DFT results

r²SCAN+rVV10 gives one CH4 molecule in porous low-k organosilicate glass (SiCOH) with two methyl groups per three Si atoms (simulated as Si27C18O45H54) (transition state with a closest contact of 2.40 Å between two H atoms, at the bottleneck of one cell, centered 2.79 Å from the nearest atom of the glass before insertion) (remark: the glass is a bond-switching model; what the saddle joins is unconfirmed; one of the path's saddles is unconfirmed, so the barrier may be too low; a lower path may be missing; the top is approximate, as no saddle converged) a harmonic wavenumber of the guest with the glass held still (highest mode) of 3160 cm-1, a harmonic wavenumber of the guest with the glass held still (2nd highest mode) of 3150 cm-1, a harmonic wavenumber of the guest with the glass held still (3rd highest mode) of 3140 cm-1, a harmonic wavenumber of the guest with the glass held still (4th highest mode) of 3030 cm-1, a harmonic wavenumber of the guest with the glass held still (5th highest mode) of 1550 cm-1 and a harmonic wavenumber of the guest with the glass held still (6th highest mode) of 1540 cm-1.
r²SCAN+rVV10 gives one HF molecule in OSG (SiCOH) with a Si-CH2-Si to Si-O-Si ratio of 1:3 (Si32C16O48H32 cell) (most stable site in a single supercell, center 2.44 Å from the nearest unperturbed host atom, shortest guest–host distance d(H–O) = 1.72 Å, static) (remark: the glass is a bond-switching model) a harmonic wavenumber of the guest with the glass held still (highest mode) of 3540 cm-1, a harmonic wavenumber of the guest with the glass held still (2nd highest mode) of 770 cm-1, a harmonic wavenumber of the guest with the glass held still (3rd highest mode) of 610 cm-1, a harmonic wavenumber of the guest with the glass held still (4th highest mode) of 180 cm-1, a harmonic wavenumber of the guest with the glass held still (5th highest mode) of 100 cm-1 and a harmonic wavenumber of the guest with the glass held still (6th highest mode) of 50 cm-1.
r²SCAN+rVV10 gives one H2 molecule in a-SiOCN (11 at.% H, Si40O40N18C10H14 supercell) (transition state, bottleneck of one cell, ring atoms: 7 Si, 2 N and 5 O, center to nearest atom of unperturbed glass: 1.76 Å, shortest contact: 2.10 Å for H–O) (remark: the glass is a bond-switching model) a harmonic wavenumber of the guest with the glass held still (highest mode) of 4550 cm-1, a harmonic wavenumber of the guest with the glass held still (2nd highest mode) of 940 cm-1, a harmonic wavenumber of the guest with the glass held still (3rd highest mode) of 630 cm-1, a harmonic wavenumber of the guest with the glass held still (4th highest mode) of 520 cm-1 and a harmonic wavenumber of the guest with the glass held still (5th highest mode) of 160 cm-1.
r²SCAN+rVV10 gives one N2 molecule in Si4O5N2 in the amorphous state (at one cell's bottleneck, in a ring of 6 Si, 1 N and 5 O atoms, centred 1.98 Å from the nearest atom of the undisturbed glass, closest contact N to O 2.49 Å, at the transition state) (remark: a learned potential made the glass) a harmonic wavenumber of the guest with the glass held still (highest mode) of 2460 cm-1, a harmonic wavenumber of the guest with the glass held still (2nd highest mode) of 350 cm-1, a harmonic wavenumber of the guest with the glass held still (3rd highest mode) of 310 cm-1, a harmonic wavenumber of the guest with the glass held still (4th highest mode) of 250 cm-1 and a harmonic wavenumber of the guest with the glass held still (5th highest mode) of 210 cm-1.